We ran HSE06 on r²SCAN geometries on a Ga atom (bonded to 4 O; to 5 O without the defect; 2.22 Å from the defect) at interstitial H (charge -1; as H on metal; nearest metals In at 1.8 Å, Ga at 2.2 Å, Ga at 2.5 Å, Ga at 2.7 Å and In at 2.8 Å) in amorphous In-Ga-Zn-O (In:Ga:Zn = 1:4:1) (remark: such values missed their lab check; a learned potential made the glass; usually not the lowest form at this charge; includes a lasting rearrangement of the glass) and found that its quadrupole coupling C_Q of ⁷¹Ga is 17.1 MHz.
When a Ga atom (bonded to 4 O; 3.31 Å from the defect) at an O vacancy with one H 2.9 Å away (charge -1; as H on metal; the missing O was bonded to 3 Ga; the metals nearest to the vacant site are Ga at 1.6 Å, Ga at 1.6 Å, Ga at 2.1 Å, Ga at 3.4 Å and Ga at 3.4 Å) in non-crystalline Ga-Zn oxide of metal composition Ga:Zn = 5:1 is calculated with LAK on r²SCAN geometries (remark: such values missed their lab check; a learned potential made the glass; metals trap two of the electrons), the quadrupole coupling C_Q of ⁷¹Ga is 11.3 MHz.